{"formula": "Ca₃Al₂As₄", "sg": "C2/c", "case": "Si_Al", "xc": "r²SCAN with HSE06 band edges", "transition level above valence band (+1/0) [eV]": 1.34, "transition level below conduction band (+1/0) [eV]": 0.39, "transition level above valence band (0/-1) [eV]": 1.41, "transition level below conduction band (0/-1) [eV]": 0.32}
{"formula": "monoclinic zirconium dioxide", "sg": "P2₁/c", "case": "Niᵢ", "xc": "r²SCAN with HSE06 band edges", "remark": "further charges may be stable", "emission width at 300 K (hole capture at charge +1) [eV]": 0.67}